1. monoclinic NiPbNa₂O₄ (P2/m): r²SCAN+U thermal-conductivity-weighted median phonon mean free path Λ50 at room temperature (Boltzmann transport, r2SCAN with Hubbard U) 20.6 nm, Γ_4ph/Γ_total of heat-carrying phonons at room temperature (r2SCAN+U, BTE) 6.0 %
2. orthorhombic CuSrO₂: r²SCAN+U thermal-conductivity-weighted median phonon mean free path Λ50 at room temperature (Boltzmann transport, r2SCAN with Hubbard U) 30.8 nm, Γ_4ph/Γ_total of heat-carrying phonons at room temperature (r2SCAN+U, BTE) 5.2 %
3. rhombohedral Ti₂MnMgO₆ (R3): r²SCAN+U thermal-conductivity-weighted median phonon mean free path Λ50 at room temperature (Boltzmann transport, r2SCAN with Hubbard U) 56.8 nm, Γ_4ph/Γ_total of heat-carrying phonons at room temperature (r2SCAN+U, BTE) 4.8 %, κ_lat/α_linear (300 K, r2SCAN+U) 1.02 MW/m
4. orthorhombic molybdenum(III) oxide (Mo₂O₃) (Pbcn): r²SCAN+U thermal-conductivity-weighted median phonon mean free path Λ50 at room temperature (Boltzmann transport, r2SCAN with Hubbard U) 93.9 nm, Γ_4ph/Γ_total of heat-carrying phonons at room temperature (r2SCAN+U, BTE) 1.9 %
5. beta-copper(II) orthovanadate: r²SCAN+U thermal-conductivity-weighted median phonon mean free path Λ50 at room temperature (Boltzmann transport, r2SCAN with Hubbard U) 50.2 nm, Γ_4ph/Γ_total of heat-carrying phonons at room temperature (r2SCAN+U, BTE) 10.6 %
6. trilayer nickelate La438: r²SCAN+U thermal-conductivity-weighted median phonon mean free path Λ50 at room temperature (Boltzmann transport, r2SCAN with Hubbard U) 14.2 nm, Γ_4ph/Γ_total of heat-carrying phonons at room temperature (r2SCAN+U, BTE) 9.4 %
7. monoclinic W₂SrO₆ (C2/m): r²SCAN+U thermal-conductivity-weighted median phonon mean free path Λ50 at room temperature (Boltzmann transport, r2SCAN with Hubbard U) 22.3 nm, Γ_4ph/Γ_total of heat-carrying phonons at room temperature (r2SCAN+U, BTE) 6.0 %
8. rhombohedral NiZnO₂ (R-3m): r²SCAN+U thermal-conductivity-weighted median phonon mean free path Λ50 at room temperature (Boltzmann transport, r2SCAN with Hubbard U) 33.6 nm, Γ_4ph/Γ_total of heat-carrying phonons at room temperature (r2SCAN+U, BTE) 11.0 %
9. tetragonal CrZnMg₃₀O₃₂ (P4/mmm): r²SCAN+U thermal-conductivity-weighted median phonon mean free path Λ50 at room temperature (Boltzmann transport, r2SCAN with Hubbard U) 325.3 nm, Γ_4ph/Γ_total of heat-carrying phonons at room temperature (r2SCAN+U, BTE) 3.9 %
10. monoclinic Hg₃CuO₄ (C2/c): r²SCAN+U thermal-conductivity-weighted median phonon mean free path Λ50 at room temperature (Boltzmann transport, r2SCAN with Hubbard U) 7.4 nm, Γ_4ph/Γ_total of heat-carrying phonons at room temperature (r2SCAN+U, BTE) 14.0 %
11. triclinic MoK₃O₄ (P-1): r²SCAN+U thermal-conductivity-weighted median phonon mean free path Λ50 at room temperature (Boltzmann transport, r2SCAN with Hubbard U) 8.9 nm, Γ_4ph/Γ_total of heat-carrying phonons at room temperature (r2SCAN+U, BTE) 14.6 %
12. monoclinic V₆Ir₅AlO₂₄ (C2/m): r²SCAN+U thermal-conductivity-weighted median phonon mean free path Λ50 at room temperature (Boltzmann transport, r2SCAN with Hubbard U) 216.8 nm, Γ_4ph/Γ_total of heat-carrying phonons at room temperature (r2SCAN+U, BTE) 2.6 %